{"compound": "magnesium lanthanum rhodium silicide (MgLaRhSi2)", "space_group": "I-4m2, tetragonal", "system": "(100) facet, 10.3 Å thick film", "method": "r2SCAN+SOC", "vacuum work function [eV]": 3.66}